Simulation summary

According to r2SCAN+rVV10, the etch step (*Ge)SiHF2 + HF(g) → *GeH + SiHF3(g) (HF breaking the last Si-Ge back bond) on slab of Ge(111) whose top-layer atoms are each capped with one H (simulation box with 1.25 nm² in-plane area) has a Si-F distance at the transition state (a bond that the reaction forms) of 1.91 Å, a Ge-H distance at the transition state (a bond that the reaction forms) of 1.83 Å, a scissile F–H bond length in the transition structure of 1.21 Å, a scissile Si–Ge bond length in the transition structure of 2.67 Å and a lower-bound value of the transition structure's imaginary frequency of 924 1/cm.
At the HSE06 level, V_O with 2 added F near the a-Al₂O₃/a-InGaZnO₄ interface (in the amorphous Al₂O₃, 2.0 Å away from interface 2) (remark: one site in one model; not checked against measurements) shows a binding energy of 2 F relative to free atoms (positive = bound), in charge state 0 before and after of 11.30 eV.
According to LC-ωPBE-D3(BJ)/SMD//B3LYP-D4, aqueous-phase Ge–H bond breaking by the OH⁻ ion in GeH(GeH₃)F-H (a molecular model of germanium) (microsolvated by 3 extra waters, 1 mol/L etchant, associative route) (remark: this method missed its lab check; the change with temperature is unreliable; rough, as its top isn't a saddle; ωB97M-V's barriers for Ge and SiGe are far above those from measured etch rates) has a log10 of the pseudo-first-order Eyring rate constant per bond in s⁻¹ at 80 °C and 1 mol/L etchant of -3.9.
According to r²SCAN, an O atom (bonded to 1 Ga and 2 Zn; 2.64 Å from the defect) at an O vacancy holding one H (charge -1; as H on metal; the missing O was bonded to 2 In and 2 Zn; nearest metals In at 1.7 Å, Zn at 1.9 Å, Zn at 2.0 Å, Zn at 2.6 Å and Zn at 3.3 Å) in amorphous 1:1:2 indium-gallium-zinc oxide (remark: not checked against measurements; a learned potential made the glass; it may ionize in a larger cell; metals trap two of the electrons, and in HSE06 such forms are almost never as stable as charge +1; includes a lasting rearrangement of the glass; without the cell's charged background, about 0.2 eV higher per unit of positive charge; with the core hole its sign may differ) has an initial-state ΔBE(O 1s) vs. the O mean in the defect-free film of -0.32 eV and a change in the atom's initial-state O 1s binding energy on introducing the defect of -0.29 eV.